{"compound": "amorphous oxide of Ga and Zn in the atomic ratio 2:1", "system": "O atom (bonded to 2 Ga and 1 Zn; 3.74 Å from the defect) at interstitial H (charge +1; as a hydroxyl; nearest metals Ga at 2.4 Å, Ga at 2.4 Å, Ga at 2.6 Å, Ga at 2.9 Å and Ga at 2.9 Å)", "method": "LAK on r2SCAN geometries", "remark": "such values missed their lab check; a learned potential made the glass; includes a lasting rearrangement of the glass", "quadrupole coupling C_Q of ¹⁷O [MHz]": 3.94}